CaYbO2 [R-3m]; PBE0; net moment 0.00 μB per atom
trigonal MnO [P321], transition: Néel; r2SCAN+U fit to orders, Monte Carlo; Néel temperature by the fit to orders 600 K [experimental value: MnO (Fm-3m): Néel temperature 122 K (susceptibility maximum)]
squaric acid (C$_{4}$H$_{2}$O$_{4}$); r2SCAN+rVV10; net moment 0.00 μB per atom
orthorhombic VN$_{2}$Br$_{2}$ [Immm]; r2SCAN+rVV10; net moment 0.00 μB per atom
rhombohedral LiCrVSe$_{3}$ [R-3]; r2SCAN+rVV10; energy of formation -1.09 eV per atom
monoclinic Si$_{2}$BrF$_{7}$ [Cm]; rev-vdW-DF2; net moment 0.00 μB per atom
triclinic Li$_{4}$Fe$_{3}$F$_{12}$ [P1]; r2SCAN+U; energy of formation -2.83 eV per atom
RbFe(CO3)2 [R-3]; r²SCAN; largest atomic moment 3.96 μB; magnetisation 0.00 T; lead of parallel spins over the best other order -30.6 meV per magnetic atom
orthorhombic ThHgPo$_{3}$ [Cmcm]; r2SCAN+rVV10; bulk modulus 48 GPa
La2MgBeS5 [Cmc21]; GGA-PBE; net moment 0.00 μB per atom
SrEuSe2 [I41/amd]; r²SCAN; density 5.51 g/cm³; energy above competing phases 10 meV/atom; cohesive energy 4.60 eV/atom; states at Fermi level 0.11 per eV per atom
cubic Li$_{4}$In$_{3}$I$_{13}$ [P-43m]; GGA-PBE; density 1.93 g/cm³; energy above competing phases 46 meV/atom; cohesive energy 2.30 eV/atom